Calculated properties

Task: estimate the ωB97X-D3(BJ) result for the reactant complex of the gas-phase protolysis NbBr5 + HCOOH → Nb(HCOO)Br4 + HBr (singlet).
Answer: r(H–Br) for the bond made in the reaction 2.25 Å and MBO of the H–Br bond that forms in the reaction 0.12